Computed values

ordered Cd0.875Hg0.125S0.75Te0.25 [P3m1], chlorine incorporated on the sulfur sublattice (Cl_S) (site 1 of 6), 1 out of 18 / DFT (PBEsol) / theoretical gap between filled and empty levels: 0.000 eV
Ti4AlN3 [P63/mmc], In substituting for Al, 12.5% In / DFT (r2SCAN) / lattice constant a: 2.984 Å / lattice constant c: 23.48 Å / mean distance from the doped site to its 12 nearest neighbours: 2.928 Å / change in volume per atom: 0.576 %
Ca4SnP (calcium tin phosphide) [P4/mmm] / DFT (PBEsol) / elastic constant C33: 84.88 GPa / elastic constant C44: 16.11 GPa / Poisson's ratio (Hill average): 0.261 / longitudinal speed of sound in a polycrystal: 4.920 km/s / transverse speed of sound in a polycrystal: 2.798 km/s / elastic Debye temperature: 298.0 K
MoPt12In3 intermetallic [P4/mmm] / DFT (r2SCAN) / density of states within about 0.4 eV of the Fermi level: 0.586 states/eV per atom
V6PtIn intermetallic [Pm-3] / HSEsol / density of states within about 0.4 eV of the Fermi level: 0.721 states/eV per atom
MoCr4 intermetallic [I4/m] / DFT (r2SCAN) / density of states within about 0.2 eV of the Fermi level: 0.646 states/eV per atom
CsO4Br [I41/amd] / HSE12s / theoretical smallest direct gap: 6.262 eV
SnBiTe3 (tin bismuth telluride) [P-31m] / revPBE0 / theoretical band gap: 1.14 eV
Ti5CrN6 (titanium chromium nitride) [C2/m] / DFT (r2SCAN) (remark: not the ground state) / density of states within about 0.4 eV of the Fermi level: 0.387 states/eV per atom / spin polarisation near the Fermi level: 2.36 % / largest spin moment on one atom: 2.313 μB
Au3CuIn2Sn6 intermetallic [P-3m1], (10-10) surface, 11.4 Å slab / HISS (remark: doubtful: it includes the strain energy of another functional's geometry) / surface energy: 0.56 J/m2
Ba9Ga4 intermetallic [I4/m], (001) surface, 8.4 Å slab / hybrid DFT (HSE06) (remark: doubtful: it includes the strain energy of another functional's geometry) / surface energy: 0.36 J/m2
stannite Cu2HgSnS4, vanadium incorporated on the tin sublattice, 1 out of 4 / DFT (PBEsol) / substitution energy: -0.76 eV